Calculated properties

[r2SCAN meta-GGA] an interstitial O2 molecule in amorphous InGaZnO4, at a site beside a void where it rests at charge 0 as a triplet O2 molecule, with O bonded to no metal, and O bonded to no metal (remark: a learned potential made the glass; not checked against measurements, and a related check on crystals missed; one site in one model): charge-state transition level (1-/2-) under the CBM = 0.10 eV
[r²SCAN+rVV10] a free-standing (110) film of 8 cation layers cut from polar orthorhombic (Pca21) HfO2, polar axis c, with 1 NH3 taken up on each face per 36 Å² cell (remark: not checked against measurements): interlayer relaxation between cation layers 1 and 2 relative to the bulk (numbered from the surface, averaged over both faces) = -8.1 %, interlayer relaxation between cation layers 2 and 3 relative to the bulk (numbered from the surface, averaged over both faces) = 3.5 %, interlayer relaxation between cation layers 3 and 4 relative to the bulk (numbered from the surface, averaged over both faces) = -2.2 %, interlayer relaxation between cation layers 4 and 5 relative to the bulk (numbered from the surface, averaged over both faces) = 1.1 %
[HSE06 hybrid DFT] quartz (silicon(IV) oxide) [P3_221], Pt_i defect, spin magnetic moments of 1 and 0 μB in charge states -1 and -2, respectively, metastable in charge state -1 (remark: one charge is never the lowest (negative U); such values missed their lab check): emission bandwidth at 0 K for electron capture by a center of charge -1 = 0.53 eV, full width at half maximum of the emission band at 0 K for hole capture at charge -2 = 0.51 eV
[r2SCAN meta-GGA] F at the symmetric [1-210] tilt grain boundary with (10-12) boundary plane in hcp Ru, optimal segregation site, A = 0.69 nm² per solute atom: shortest F-Ru distance from the solute = 2.14 angstrom, Bader charge of solute F = -0.70 e, Voronoi polyhedral volume of the F solute atom = 12.9 Å3
[r²SCAN on HSE06 geometries] diamond cubic Si [Fd-3m], Zn on Si's site next to interstitial Fe, charge -1, spin 3/2, about C3v symmetry, nucleus: Zn with 4 Si at 2.29 to 2.42 Å and 1 Fe at 2.46 Å, part of the defect, 2.46 Å from the atom with the most spin: eQV_zz/h (⁶⁷Zn) = -23.1 MHz, Voronoi spin population of the atom = 0.058 electrons